formula, case, functional, remark, decadic logarithm of the rate coefficient in s⁻¹ for reaction out of the adsorbed state at 250 °C
"methylated a-SiO2 representing SiOCH, with surface densities of 2.8 nm⁻² for Si-CH3 and 1.4 nm⁻² for OH", "reaction O-H* + Ru(C6H6)(chd) → O-Ru(chd)(C6H6·H)* (Ru(C6H6)(chd) = (benzene)(1,3-cyclohexadiene)ruthenium), supercell area 1.45 nm², p_gas = 10 Pa", transition-state theory on optB88-vdW//r2SCAN+rVV10, r2SCAN+rVV10 missed its lab check on sticking probabilities; a higher saddle may lie on the way; a lower path may exist; one patch of a glass that a learned potential made; the slab may have a lower form; with estimated vibrations, -1.4